Computed values

ordered Mg₀.₄Zn₀.₆S₀.₄Se₀.₆ (Imm2, orthorhombic) by PET-OMat-S (machine-learned potential) => V/N 23.4 Å3/atom
C₂CoLiO₆ (R-3, rhombohedral) by HSE06 hybrid DFT => calculated Eg (direct) 4.388 eV, G_Hill 60.46 GPa, polycrystalline Young's modulus (Hill) 148.3 GPa, second-order elastic constant C11 285.9 GPa, second-order elastic constant C12 44.42 GPa, second-order elastic constant C13 26.20 GPa
Rh4Cu2In2BC (I4/mmm) by SCAN => N(E) within ~0.2 eV of EF 0.313 states/eV per atom
HgMnZn₃Zr (R3m, rhombohedral), +0.8% [0001] uniaxial strain by r2SCAN meta-GGA (remark: doubtful) => strain energy Es 0.347 meV/atom, uniaxial tensile stress (negative in compression) 0.648 GPa
ordered Cs₀.₅Rb₀.₅Br₀.₅I₀.₅ (P4/mmm, tetragonal), -3% [100] uniaxial strain by PET-OMAD-S (machine-learned potential) (remark: without LO-TO splitting) => ω_max(Γ) 86 cm-1
Nb₄Ni (Fmmm, orthorhombic) by r2SCAN meta-GGA => lattice parameter a 3.418 Å, cell length b 4.314 Å, unit cell dimension c 22.31 Å, D_calc 8.691 g/cm^3, average distance from each atom to its closest neighbor 2.652 Å
PtS (P42/m), +1.5% shear strain between [100] and [001] by sX-LDA => calculated bandgap 1.11 eV; vs experiment: unstrained PtS (P42/mmc): optical gap = 0.8 eV (300 K, direct)
Al₃Mo₃NbTi (Pmm2, orthorhombic), sheared by +4.5% between the [100] and [001] axes by DFT (PBEsol) => N(E) within ~0.2 eV of EF 0.667 states/eV per atom, strain energy Es 12.71 meV/atom, τ_shear 5.798 GPa
AlPo₂Tl (I4/mcm, tetragonal), under biaxial strain of +4.5% in the (001) plane by r2SCAN meta-GGA => V/N 36.3 Å3/atom
Bi₂PbS₄ (Cmcm, orthorhombic) by DFT (PBEsol) => formation energy from the elements -0.43 eV per atom
ordered Cd₀.₁₂₅Zn₀.₈₇₅S₀.₇₅Se₀.₂₅ (P3m1, trigonal) by DFT (PBEsol) => V/N 20.7 Å3/atom
ordered Hf₀.₅Ti₂.₅Ga₂ (P4/m, tetragonal) by DFT-LDA => calculated bandgap 0.00 eV
SSeSnZn (R3m, rhombohedral) by DFT (PBEsol) => softest optical mode frequency at q = 0 (negative if unstable) 24.55 cm-1
C₂₄H₁₆F₄I₂N₂ (P-1, triclinic), +1.2% [010] uniaxial strain by RS-DDH => calculated bandgap 5.32 eV
AlAs₂B₄Sb₃ (R3m, rhombohedral) by MS-B86bl (remark: doubtful: the cell's symmetry or starting geometry may have kept it from a lower structure) => N(E) within ~0.2 eV of EF 0.268 states/eV per atom
Ag₅ClSe₂ (C2/m, monoclinic), under biaxial strain of +2.4% in the (001) plane by HSE06 hybrid DFT => average electron effective mass 0.22 mₑ
Al2PAs (Pmn21), +2.4% uniaxial strain along [010], other dimensions held by DD-r2SCANH => calculated Eg (direct) 2.594 eV
Co₄CuPd (Cm, monoclinic) by DFT (PBEsol) => average of the 12 shortest interatomic distances from the Cu site 2.518 Å
CaCs₂Mn₂Te₄ (C2/m, monoclinic) by PET-OMat-S (machine-learned potential) (remark: not the ground state) => G_Hill 10.67 GPa, polycrystalline Young's modulus (Hill) 26.79 GPa, polycrystalline Poisson's ratio ν (Hill average) 0.255, isotropic aggregate VP 2.686 km s⁻¹, vt (polycrystal) 1.541 km s⁻¹, Debye temperature derived from elastic moduli 151.6 K
Ti2NbCo4Ge4 (Immm), +0.75% biaxial strain in the (010) plane by DFT-LDA => calculated bandgap 0.00 eV
La₆O₂Sn₃ (I4/mmm, tetragonal), +2.4% biaxial (001) strain at constant perpendicular cell length by DFT (PBEsol) => N(E) within ~0.4 eV of EF 0.590 states/eV per atom, strain energy Es 14.02 meV/atom, average in-plane stress (tensile positive) 3.200 GPa
PdTe (F-43m) by WC => N(E) within ~0.2 eV of EF 0.822 states/eV per atom, Fermi-surface average of vF 7.271 10⁵ m/s
ordered TiW₀.₅Mo₀.₅Cr (C2/m, monoclinic) by DFT (PBEsol) => N(E) within ~0.2 eV of EF 0.555 states/eV per atom
SrPb2Te3 (P-3m1) by DFT-LDA (remark: doubtful: it includes the strain energy of another functional's geometry) => formation energy from the elements -0.78 eV per atom
MoWSb3 (Cm), at 1 GPa by PET-OMat-S (machine-learned potential) => V/N 21.4 Å3/atom
C₆H₁₄O₅ (C2, monoclinic), at 4.5 gigapascals by r2SCAN+rVV10 => average electron effective mass 2.69 mₑ
CdZn5Se4Te2 (P31m), -0.8% biaxial strain in the (0001) plane by GLLB-SC => calculated Eg (direct) 1.652 eV
InRuSe₄ (P2₁/c, monoclinic) by SOGGA => N(E) within ~0.4 eV of EF 0.419 states/eV per atom
Ir3CuN (Pm-3m) by HSE06 hybrid DFT => polycrystalline Poisson's ratio ν (Hill average) 0.350, isotropic aggregate VP 4.987 km s⁻¹, vt (polycrystal) 2.398 km s⁻¹, Debye temperature derived from elastic moduli 343.2 K
BeCd₅Se₄Te₂ (P3m1, trigonal) by HSE06 hybrid DFT => calculated bandgap 1.00 eV
F₆NO₂P (C2/m, monoclinic), under biaxial strain of +2% in the (001) plane by BLYP+D3(BJ) => calculated bandgap 2.88 eV
Au₃Ga₂ (P-3m1, trigonal) by rSCAN => N(E) within ~0.2 eV of EF 0.284 states/eV per atom